DFT results

r²SCAN+rVV10 gives barium diselenide (space group C2/m, #12) an electron effective mass of 0.23 electron masses.

r²SCAN+rVV10 predicts that K₂Ag₂HgCl₆ (space group C2/m, #12) has a mean Bader charge (K) of 0.85 e, a mean Bader charge (Ag) of 0.60 e, a mean Bader charge (Hg) of 0.91 e and a mean Bader charge (Cl) of -0.63 e.

DFT (r2SCAN) gives La₂TiRh₃As₄ (space group P4̄m2, #115) a plasma frequency of 2.67 eV, a rms Fermi velocity of 4.32 ×10⁵ m/s, a resistivity times mean free path of 36.5 ×10⁻¹⁶ Ω m², a lowest plasma frequency of 0.69 eV, a highest plasma frequency of 3.23 eV and a resistivity times mean free path along best axis of 25.8 ×10⁻¹⁶ Ω m².

r²SCAN+U predicts that BaYbCo₄O₇ (space group Cc, #9) has a density of 6.26 g/cm³ and a formation energy with spin-orbit coupling of -1.979 eV/atom.

r²SCAN+rVV10 gives CuAsS₂ (space group Pnma, #62) an electron mass (along b) of 0.16 m_e, an electron mass (along a) of 2.7 m_e and an electron mass (along c) of 5.1 m_e.

DFT (r2SCAN) predicts that Sc₄SnN₂S (space group P6̄m2, #187) has a plasma frequency of 3.44 eV, a rms Fermi velocity of 4.49 ×10⁵ m/s, a resistivity times mean free path of 19.2 ×10⁻¹⁶ Ω m², a lowest plasma frequency of 1.06 eV, a highest plasma frequency of 4.14 eV and a resistivity times mean free path along best axis of 13.3 ×10⁻¹⁶ Ω m².

DFT (r2SCAN) predicts that Zr4As3 (space group I-43d) has an electrons per atom (filled shells, Zr 4d) of 3.2, a band centre from the Fermi level (filled shells, Zr 4d) of -2.68 eV, an electrons per atom (filled shells, As 4s) of 1.5, a band centre from the Fermi level (filled shells, As 4s) of -12.06 eV, an electrons per atom (filled shells, As 4p) of 3.7 and a band centre from the Fermi level (filled shells, As 4p) of -4.20 eV.

r²SCAN+rVV10 gives Rb₂Sc₂As₂O (space group I4/mmm, #139) an electron mass (in the ab plane) of 0.21 m_e.

Experiment gives Sc2O3 (cubic, Ia-3) a formation enthalpy of -1909 kJ/mol. DFT (r2SCAN) gives scandium sesquioxide (space group R3̄c, #167) a formation energy of -3.8 eV per atom.

r²SCAN+rVV10 predicts that C₁₂H₁₃NO₈ (space group P1̄, #2) has a volume of 9 Å³ per atom.

r²SCAN+rVV10 predicts that Na₃CeSn₂Se₆ (space group C2/m, #12) has an electrons per atom (filled shells, Ce 5d) of 2.1, an electrons per atom (filled shells, Ce 4f) of 1.0, a band centre from the Fermi level (filled shells, Ce 4f) of -1.01 eV, an electrons per atom (filled shells, Sn 5s) of 1.7, a band centre from the Fermi level (filled shells, Sn 5s) of -5.83 eV and an electrons per atom (filled shells, Sn 5p) of 1.8.

DFT (r2SCAN) predicts that La₁₃Al₂ (space group P1̄, #2) has a mean Bader charge (La) of 0.25 e and a mean Bader charge (Al) of -1.63 e.

DFT (r2SCAN) predicts that BaAu₄In₂ (space group I4/mcm, #140) has a permittivity at 633 nm (ε1) of -5.7 and a permittivity at 633 nm (ε2) of 22.

r²SCAN shifted to the HSE06 gap gives barium aluminum niobate (space group R3̄m, #166) a refractive index at long wavelengths of 2.04, an electronic permittivity of 4.15, a refractive index at 589 nm of 2.08, a birefringence at long wavelengths of 0.003, a birefringence at 589 nm of 0.003 and a Abbe number of 33.

DFT (r2SCAN) gives Zr₂Nb₃Ga₄ (space group P2₁/c, #14) an elastic constant (C11) of 267 GPa, an elastic constant (C12) of 102 GPa, an elastic constant (C13) of 78.0 GPa, an elastic constant (C22) of 270 GPa, an elastic constant (C23) of 85.8 GPa and an elastic constant (C33) of 284 GPa.

DFT (r2SCAN) predicts that Y3FeCo8 (space group R-3m) has an electrons per atom (filled shells, Y 4d) of 2.3, a band centre from the Fermi level (filled shells, Y 4d) of -2.48 eV, an electrons per atom (filled shells, Fe 3d) of 6.7, a band centre from the Fermi level (filled shells, Fe 3d) of -2.76 eV, an electrons per atom (filled shells, Co 3d) of 7.8 and a band centre from the Fermi level (filled shells, Co 3d) of -2.55 eV.

r²SCAN+rVV10 predicts that KMgAsTe₃ (space group P2₁/m, #11) has a mean Bader charge (K) of 0.81 e, a mean Bader charge (Mg) of 1.59 e, a mean Bader charge (As) of 0.26 e and a mean Bader charge (Te) of -0.89 e.

r²SCAN+rVV10 predicts that CsNaMg₂Bi₂ (space group P4mm, #99) has an electron effective mass of 0.11 electron masses.

r²SCAN+U gives Li₇FeO₅F (space group P1, #1) an effective density of valence states at 300 K of 3e+20 per cm³, a distance to the next valence band of its spin of 0.03 eV and a distance to the valence top of the other spin of 0.02 eV.

r²SCAN+rVV10 predicts that Sr₃AlAs₃ (space group Pnma, #62) has an electron effective mass of 0.37 electron masses.

DFT (r2SCAN) gives ordered YSe₀.₇₅S₀.₂₅ (space group Cmmm, #65) a plasma frequency of 3.71 eV, a rms Fermi velocity of 5.72 ×10⁵ m/s, a resistivity times mean free path of 22.3 ×10⁻¹⁶ Ω m², a lowest plasma frequency of 2.96 eV, a highest plasma frequency of 4.51 eV and a resistivity times mean free path along best axis of 16.1 ×10⁻¹⁶ Ω m².

r²SCAN+U+rVV10 gives RbMn₂Cl₅ (space group Cmcm, #63) a nearest neighbours (Mn–Cl) of 2.47 Å and a nearest neighbours (Rb–Cl) of 3.19 Å.

r²SCAN+rVV10 gives NaLiCeSe3 (space group P21/m) a formation energy of -1.6 eV per atom.

DFT (r2SCAN) predicts that SrCa₂Sc₆O₁₂ (space group P3̄, #147) has a quadrupole coupling size (Ca) of 3.78 MHz, a highest NQR line (Ca) of 0.810 MHz, a field gradient Vzz (Sc) of 2.57 ×10²¹ V/m², a field gradient's asymmetry (Sc) of 0.14, a quadrupole coupling size (Sc) of 13.7 MHz and a highest NQR line (Sc) of 2.92 MHz.

DFT (r2SCAN) predicts that Ba₂Zn₁₅In₂ (space group R3̄m, #166) has a field gradient Vzz (Ba) of 0.73 ×10²¹ V/m², a field gradient's asymmetry (Ba) of 0.00, a quadrupole coupling size (Ba) of 4.19 MHz, a highest NQR line (Ba) of 2.10 MHz, a field gradient Vzz (In) of -5.79 ×10²¹ V/m² and a field gradient's asymmetry (In) of 0.00.

r²SCAN+rVV10 predicts that WF6 (space group Pnma) has a bulk modulus of 15 GPa.

When SrTiO3 (cubic, Pm-3m) is measured, the refractive index is 2.4082 (at 589 nm). When SrTiO3 (phase not stated) is measured, the refractive index is 2.38 (4.2 to 300 K). r²SCAN shifted to the HSE06 gap predicts that strontium titanium trioxide (space group P4mm, #99) has a refractive index at 589 nm (across c) of 2.30 and a refractive index at 589 nm (along c) of 2.29.

DFT (r2SCAN) predicts that monoclinic rubidium dihydrogen orthophosphate (space group P2₁/m, #11) has a nearest neighbours (H–O) of 1.00 Å, a nearest neighbours (P–O) of 1.50 Å and a nearest neighbours (Rb–O) of 2.96 Å.

DFT (r2SCAN) gives RhPt9Sn2 (space group P4/mmm) a theoretical band gap with spin-orbit coupling of 0.00 eV.

DFT (r2SCAN) gives Y₆NiSn₂ (space group P6̄2m, #189) a field gradient Vzz (Ni) of 7.21 ×10²¹ V/m², a field gradient's asymmetry (Ni) of 0.00, a quadrupole coupling size (Ni) of 28.2 MHz, a highest NQR line (Ni) of 14.1 MHz, a field gradient Vzz (Sn) of 10.2 ×10²¹ V/m² and a field gradient's asymmetry (Sn) of 0.00.

DFT (r2SCAN) predicts that NaYCdF6 (space group P3) has a volume of 12 Å³ per atom.

DFT (r2SCAN) predicts that SrMgPdGe₂ (space group I4̄m2, #119) has a permittivity at 633 nm (ε1) of 2.9 and a permittivity at 633 nm (ε2) of 13.